Bi1 Cu1 O2 in Immm, (010) in-plane biaxial strain of -2.25% / HSE / computed band gap 1.63 eV
Al4MgZnO8 in F-43m, +2% biaxial strain in the (111) plane / SevenNet-l3i5 (machine-learned potential) / energy relative to the unstrained cell 9.529 meV/atom / mean in-plane stress, positive in tension 7.594 GPa
Ge1 Sn1 in P63mc / PET-OMAD-S (machine-learned potential) / volume 28.5 Å³ per atom
Ge1 S2 Zn1 in P4mm / rev-vdW-DF2 / formation energy -0.24 eV per atom